{"formula": "low-density a-InGaZnO4 (ρ = 4.75 g/cm³)", "case": "O atom (neighbours Zn at 1.94 Å (which has 4 O), Zn at 1.95 Å (4 O), In at 2.03 Å (5 O); 2.83 Å from the defect) at an O vacancy holding one H (charge -1; as H on metal; the missing O was bonded to 1 In, 1 Ga and 1 Zn; nearest metals Zn at 1.6 Å, Ga at 2.0 Å, In at 2.5 Å, Ga at 3.2 Å and Zn at 3.7 Å)", "xc": "r2SCAN", "remark": "such values missed their lab check; a learned potential made the glass; metals trap two of the electrons, and in HSE06 such forms are almost never as stable as charge +1; the sign means little, as η is near 1", "quadrupole coupling C_Q of ¹⁷O [MHz]": 3.99, "field-gradient asymmetry η": 0.95}
{"formula": "amorphous indium gallium zinc oxide with an atomic ratio of In:Ga:Zn = 2:1:3", "case": "O atom (bonded to 3 In and 1 Zn; 2.91 Å from the defect) at interstitial H (charge -1; as a hydroxyl; nearest metals Zn at 2.4 Å, Ga at 2.5 Å, In at 2.7 Å, In at 2.7 Å and In at 2.7 Å)", "xc": "LAK on r²SCAN geometries", "remark": "such values missed their lab check; a learned potential made the glass; metals trap two of the electrons, and in HSE06 such forms are almost never as stable as charge +1; includes a lasting rearrangement of the glass", "quadrupole coupling C_Q of ¹⁷O [MHz]": 2.69}
{"formula": "amorphous In-Ga-Zn oxide (In:Ga:Zn = 1:2:1)", "case": "O atom (bonded to 1 In, 1 Ga and 1 Zn; 2.84 Å from the defect) at an O vacancy holding two H (charge +2; as one H on metal and a hydroxyl; the missing O was bonded to 1 In, 2 Ga and 1 Zn; nearest metals Ga at 1.7 Å, Ga at 2.2 Å, In at 2.4 Å, Zn at 2.5 Å and Zn at 3.6 Å)", "xc": "HSE06 on r²SCAN geometries", "remark": "such values missed their lab check; a learned potential made the glass", "quadrupole coupling C_Q of ¹⁷O [MHz]": 5.08}
{"formula": "amorphous indium gallium zinc oxide with an atomic ratio of In:Ga:Zn = 4:2:3", "case": "O atom (bonded to 3 In and 1 Zn; 3.55 Å from the defect) at an O vacancy holding two H (charge +2; as one H on metal and a hydroxyl; the missing O was bonded to 2 In and 2 Ga; nearest metals Ga at 1.8 Å, Ga at 2.2 Å, In at 2.4 Å, In at 2.5 Å and Zn at 3.5 Å)", "xc": "LAK on r²SCAN geometries", "remark": "such values missed their lab check; a learned potential made the glass", "quadrupole coupling C_Q of ¹⁷O [MHz]": -1.52}
{"formula": "amorphous In-Zn oxide (In:Zn = 5:1)", "case": "O atom (bonded to 3 In and 1 Zn at 2.12 to 2.29 Å), defect-free, quenched sample 2", "xc": "r²SCAN with semicore states", "remark": "such values missed their lab check; a learned potential made the glass; the sign means little, as η is near 1", "quadrupole coupling C_Q of ¹⁷O [MHz]": -3.76}
{"formula": "amorphous indium gallium zinc oxide with an atomic ratio of In:Ga:Zn = 2:1:2", "case": "O atom (bonded to 1 Ga and 2 Zn; 3.26 Å from the defect) at an O vacancy (charge +2; the missing O was bonded to 1 In, 1 Ga and 1 Zn; nearest metals Zn at 2.3 Å, Ga at 2.7 Å, In at 3.0 Å, In at 3.1 Å and Ga at 3.4 Å)", "xc": "r2SCAN", "remark": "such values missed their lab check; a learned potential made the glass", "quadrupole coupling C_Q of ¹⁷O [MHz]": 4.02, "field-gradient asymmetry η": 0.35}
{"formula": "amorphous indium gallium zinc oxide with an atomic ratio of In:Ga:Zn = 5:1:6", "case": "O atom (of a hydroxyl; neighbours Zn at 2.05 Å (which has 4 O), Zn at 2.06 Å (5 O), In at 2.18 Å (6 O); H at 0.999 Å; 1.0 Å from the defect) at interstitial H (charge -1; as a hydroxyl; nearest metals Zn at 2.4 Å, Zn at 2.5 Å, Zn at 2.5 Å, Ga at 2.7 Å and In at 2.8 Å)", "xc": "HSE06 on r²SCAN geometries", "remark": "such values missed their lab check; a learned potential made the glass; it may ionize in a larger cell; metals trap two of the electrons, and in HSE06 such forms are almost never as stable as charge +1; includes a lasting rearrangement of the glass", "quadrupole coupling C_Q of ¹⁷O [MHz]": 4.07, "field-gradient asymmetry η": 0.66}
{"formula": "amorphous indium gallium zinc oxide with an atomic ratio of In:Ga:Zn = 2:2:1", "case": "O atom (bonded to 3 In and 1 Zn; 3.09 Å from the defect) at interstitial H (charge +1; as a hydroxyl; nearest metals Ga at 2.3 Å, Ga at 2.4 Å, Ga at 2.6 Å, Zn at 2.7 Å and In at 2.7 Å)", "xc": "LAK on r²SCAN geometries", "remark": "such values missed their lab check; a learned potential made the glass", "quadrupole coupling C_Q of ¹⁷O [MHz]": 1.34}
{"formula": "amorphous In-Ga oxide (In:Ga = 1:5)", "case": "O atom (bonded to 3 Ga at 1.89 to 2.02 Å), defect-free, quenched sample 2", "xc": "LAK on r²SCAN geometries", "remark": "such values missed their lab check; a learned potential made the glass", "quadrupole coupling C_Q of ¹⁷O [MHz]": 5.88}
{"formula": "amorphous oxide of In and Zn in the atomic ratio 1:3", "case": "O atom (bonded to 1 In and 4 Zn; 3.39 Å from the defect) at interstitial H (charge +1; as a hydroxyl; nearest metals Zn at 2.5 Å, Zn at 2.5 Å, Zn at 2.5 Å, Zn at 2.6 Å and Zn at 2.7 Å)", "xc": "LAK on r²SCAN geometries", "remark": "such values missed their lab check; a learned potential made the glass", "quadrupole coupling C_Q of ¹⁷O [MHz]": 2.75}
{"formula": "amorphous indium gallium zinc oxide with an atomic ratio of In:Ga:Zn = 1:3:6", "case": "O atom (bonded to 1 In, 1 Ga and 1 Zn; 3.36 Å from the defect) at an O vacancy holding one H (charge -1; as H on metal; the missing O was bonded to 1 In, 2 Ga and 1 Zn; nearest metals Ga at 1.7 Å, Ga at 1.7 Å, Zn at 1.9 Å, In at 2.6 Å and Ga at 3.2 Å)", "xc": "r2SCAN", "remark": "such values missed their lab check; a learned potential made the glass; metals trap two of the electrons, and in HSE06 such forms are almost never as stable as charge +1", "quadrupole coupling C_Q of ¹⁷O [MHz]": 5.29, "field-gradient asymmetry η": 0.50}
{"formula": "amorphous form of Ga2O3", "case": "O atom (bonded to 3 Ga; 3.09 Å from the defect) at interstitial H (charge +1; as a hydroxyl; nearest metals Ga at 2.5 Å, Ga at 2.6 Å, Ga at 2.6 Å, Ga at 3.2 Å and Ga at 3.3 Å)", "xc": "HSE06 on r²SCAN geometries", "remark": "such values missed their lab check; a learned potential made the glass", "quadrupole coupling C_Q of ¹⁷O [MHz]": 6.52}